Calculated properties

Crystal	Symmetry	Theory	Lowest Γ-point phonon frequency excluding acoustic modes (imaginary reported as negative) [cm⁻¹]
LaRu2Zn2C	P4/mmm	HSE06	110.4
ZrCu2Si	P63/mmc	MACE-MPA-0 (machine-learned potential)	98.29
CdHg3Zn4Te8	P3m1	Stillinger-Weber (force field)	15.91
K2Li2HfTe4	C2/m	HISS	59.01